Formula	Symmetry	System	Theory	Remark	Result
Al	Fm-3m, no. 225	interstitial P atom, preferred site, P adjacent to 6 Al, host Al shifted off lattice positions, P from PH$_3$ with H$_2$ evolution	r²SCAN+rVV10 on rescaled r²SCAN geometries	not checked against measurements	E$_{sol}$ (no ZPE) 2.49 eV; impurity solution energy after r2SCAN zero-point correction 2.30 eV
SiC	F-43m, no. 216	S_C substitutional defect at a 30° Shockley partial with C core, Burgers vector 1/6⟨112⟩, line along ⟨110⟩, glide plane (111), core structure: glide set, with its core atoms paired along the line, one defect per 12.3 Å of line	r2SCAN	-	d$_{NN}$(S) at the dislocation core, q = +1 2.08 angstrom; Löwdin Q(S), core site, charge state +1 -0.10 e; Hirshfeld μ(S), core site, charge state +1 0.01 μB; separation between the most favourable binding site and the centre of the dislocation core in charge state +1 0.5 angstrom; Voronoi excess volume, before segregation, of its most favourable core site at charge +1 -4.2 %
single P atom adsorbed on Pt(100)	-	-	r²SCAN+rVV10	-	distance to the closest Pt atom at the transition state for the easiest surface hop 2.17 angstrom; elevation above the unadsorbed surface's outermost atom at the activated state of the easiest hop 1.71 angstrom; Bader charge at the saddle point of the lowest-barrier hop 0.53 e; magnitude of the Hirshfeld atomic spin population N↑ − N↓ of the adatom at the easiest hop's saddle point 0.00 μB
InGaZnO$_4$	-	O recoil, layered Ga/Zn-ordered phase, b < a < c, coordinated to 1 Ga + 3 In, 182 atoms, T = 0 K, direction about 3° from [010] at 43° to the closest bond, passing 0.2 Å from the O atom 3.3 Å along the path, one run at 15.7 eV recoil	r²SCAN molecular dynamics	may be off, as a trajectory didn't conserve energy well	PKA displacement magnitude Δr(t = 2.45 fs) 0.34 angstrom; PKA displacement magnitude Δr(t = 4.09 fs) 0.55 angstrom; PKA displacement magnitude Δr(t = 5.74 fs) 0.76 angstrom; PKA displacement magnitude Δr(t = 8.33 fs) 1.07 angstrom; PKA displacement magnitude Δr(t = 12.17 fs) 1.45 angstrom; PKA displacement magnitude Δr(t = 18.64 fs) 2.02 angstrom
vitreous GeO$_2$	-	reaction Ge-O + CH3OH → Ge-OCH3 + H-O of one molecule with one Ge-O bond, single typical site: bond length 1.74 Å, Ge under attack with 4 O neighbors, departing O with 2 Ge neighbors and a bond angle of 126°	r²SCAN+rVV10	not checked against measurements; a learned potential made the glass; other bonds change too	energy of the pre-reaction complex relative to the gas-phase molecule and the bare glass -0.61 eV
bare Re(0001) surface	-	ordered monolayer of the thiol C18H38S (R-SH → RS* + ½ H2, R = octadecyl), Γ = 3.81 molecules nm⁻², 1/cell	optB88-vdW on rev-vdW-DF2 geometries	this kind of calculation missed its lab check; such changes were mostly too negative; noisy by about 0.05 eV	work function shift ΔΦ on coating -1.84 eV
MgZn$_3$Se$_4$	P-43m, no. 215	substitutional Cu impurity at the Mg site, ordered alloy	r2SCAN	the spin is unsure	no. of unpaired e⁻ (charge +1) 2; no. of unpaired e⁻ (charge 0) 1; no. of unpaired e⁻ (charge -1) 0.0; Cu local moment for q = +1 (PAW sphere) 0.47 μB; Cu local moment for q = 0 (PAW sphere) 0.38 μB
amorphous indium gallium zinc oxide with an atomic ratio of In:Ga:Zn = 1:2:1	-	Ga atom (bonded to 5 O at 1.87 to 2.08 Å), quenched sample no. 7, free of defects	LAK on r²SCAN geometries	such values missed their lab check; a learned potential made the glass	⁷¹Ga NMR quadrupolar coupling parameter C_Q -19.7 MHz